{"compound": "Li4Mn8Fe3AlO16", "space_group": "P-4m2", "method": "r2SCAN+U", "volume [A^3/atom]": 12.1}
{"compound": "Cs5GeO3(NH)(NH2)", "space_group": "C2/m", "method": "r²SCAN", "volume [A^3/atom]": 21.6}
{"compound": "Mg2(SO4)S", "space_group": "C2/m", "method": "r2SCAN+rVV10", "calculated smallest direct gap [eV]": 3.77}
{"compound": "BaBiSnF7", "space_group": "P2_12_12_1", "method": "r²SCAN", "density ρ [g/cm³]": 5.99, "energy above the lowest-energy combination of other phases [meV atom⁻¹]": 5, "E_coh [eV per atom]": 4.42}
{"compound": "LuSc3O6", "space_group": "R3", "method": "r²SCAN", "density ρ [g/cm³]": 5.44, "energy above the lowest-energy combination of other phases [meV atom⁻¹]": 11, "E_coh [eV per atom]": 7.19}
{"compound": "beta-Li3VO4", "method": "r²SCAN", "density ρ [g/cm³]": 2.67, "energy above the lowest-energy combination of other phases [meV atom⁻¹]": -154}
{"compound": "Sr2Os2O7", "space_group": "Fd-3m", "method": "r²SCAN", "net magnetization [μB per atom]": 0.00}
{"compound": "CrFeAs", "space_group": "P-62m", "method": "r²SCAN", "net magnetization [μB per atom]": 0.38}
{"compound": "CsInO2", "space_group": "I-42d", "method": "AFQMC on cohesion (against r2SCAN)", "ΔE_coh (AFQMC − DFT) [eV per atom]": 0.05}
{"compound": "LiFeP2O7", "space_group": "Aem2", "method": "r2SCAN+U", "rigidity modulus [GPa]": 24, "E-modulus [GPa]": 60}
{"compound": "Sr5P2O2", "space_group": "P4_2/mbc", "method": "r²SCAN", "density ρ [g/cm³]": 4.03, "energy above the lowest-energy combination of other phases [meV atom⁻¹]": 28, "E_coh [eV per atom]": 4.40}
{"compound": "ZnSiO3", "space_group": "P6_3/mmc", "method": "r²SCAN", "bulk elastic modulus [GPa]": 214, "measured": "ZnSiO3 (clinopyroxene P21/c): bulk modulus 68 GPa (high-pressure phase)"}
{"compound": "MgCoFe2Mo2O8", "space_group": "C2/m", "method": "r2SCAN+U", "maximum on-site magnetic moment [Bohr magnetons]": 3.74, "μ0M [T]": 0.07, "energy of the lowest non-ferromagnetic order relative to the ferromagnetic state [meV per magnetic atom]": -217}
{"compound": "MgZnGa2O5", "space_group": "P1", "system": "non-spin-polarized", "method": "r2SCAN+U", "density ρ [g/cm³]": 5.24}
{"compound": "SnReCl6", "space_group": "P-31c", "method": "r2SCAN+rVV10", "net magnetization [μB per atom]": 0.00}
{"compound": "Ti3AlN", "space_group": "Cmcm", "method": "the RPA on formation and cohesion (on r2SCAN's orbitals)", "RPA cohesive energy [eV per atom]": 5.34}
{"compound": "ordered Sc0.75Ga0.25N", "space_group": "R3m", "method": "r²SCAN", "formation energy per atom [eV per atom]": -1.66}
{"compound": "LiB2C5N", "space_group": "Amm2", "method": "r²SCAN", "density ρ [g/cm³]": 2.15, "energy above the lowest-energy combination of other phases [meV atom⁻¹]": 66, "E_coh [eV per atom]": 6.70}
{"compound": "Li2InBi", "space_group": "Fm-3m", "method": "r2SCAN+rVV10", "volume [A^3/atom]": 21.7}
{"compound": "Pt2ZrSe4", "space_group": "P-3m1", "method": "r2SCAN+rVV10", "volume [A^3/atom]": 22.1}
{"compound": "Cs6CdGe8", "space_group": "Fmm2", "method": "HSE", "formation energy per atom [eV per atom]": -0.20}
{"compound": "Hf12W3Ir49", "space_group": "Fm-3m", "method": "r²SCAN", "formation energy per atom [eV per atom]": -0.72}
{"compound": "In4AsS3", "space_group": "I4/mmm", "method": "r²SCAN", "density ρ [g/cm³]": 5.86, "energy above the lowest-energy combination of other phases [meV atom⁻¹]": 122, "E_coh [eV per atom]": 3.17, "DOS at EF [per eV per atom]": 0.34}
{"compound": "KV(HPO3)2", "space_group": "Cmc21", "method": "r2SCAN+U", "remark": "the magnetic order is undecided", "maximum on-site magnetic moment [Bohr magnetons]": 1.56, "μ0M [T]": 0.15, "energy of the lowest non-ferromagnetic order relative to the ferromagnetic state [meV per magnetic atom]": -1}
{"compound": "Cu2Ru2O5", "space_group": "P-1", "method": "r²SCAN", "net magnetization [μB per atom]": 0.10}
{"compound": "BaIr2O5", "space_group": "R-3m", "method": "r²SCAN", "density ρ [g/cm³]": 9.82, "E_coh [eV per atom]": 5.21}
{"compound": "La4Cu3MoO12", "space_group": "P2_1/m", "method": "r2SCAN+DMFT at 600 K, paramagnetic", "largest DMFT instantaneous on-site magnetic moment (z component) [Bohr magnetons]": 0.94, "maximum persistent local moment μ_loc (one Cartesian component, paramagnetic DMFT) [Bohr magnetons]": 0.84}
{"compound": "Ta4Fe4Ru4Al3Sn", "space_group": "P-43m", "method": "r²SCAN", "remark": "the magnetic order is undecided", "maximum on-site magnetic moment [Bohr magnetons]": 1.65, "μ0M [T]": 0.02, "absolute value of the spin polarization at EF [%]": 27, "energy of the lowest non-ferromagnetic order relative to the ferromagnetic state [meV per magnetic atom]": 4}
{"compound": "LaCuSiTe4", "space_group": "I222", "method": "r2SCAN+rVV10", "volume [A^3/atom]": 29.6}
{"compound": "MgGaAt5", "space_group": "P-3m1", "method": "r2SCAN+rVV10", "net magnetization [μB per atom]": 0.00}
{"compound": "YPaFe4", "space_group": "F-43m", "method": "r²SCAN", "maximum on-site magnetic moment [Bohr magnetons]": 2.46, "μ0M [T]": 0.78, "absolute value of the spin polarization at EF [%]": 54}
{"compound": "ordered Hg0.25Zn0.75Se", "space_group": "I-42m", "system": "light: lamp, lifetime: 1, gap: HSE06, bands: semilocal, shift: 0.18", "method": "a photovoltaic cell's simulation (drift-diffusion from r2SCAN+rVV10 and HSE06, with an input set by hand)", "remark": "with an input set by hand", "power conversion efficiency under lamp illumination [%]": 31.3, "Voc (lamp illumination) [V]": 0.87, "short-circuit current per unit incident power under lamp illumination [mA/W]": 460, "fill factor under lamp illumination [%]": 78}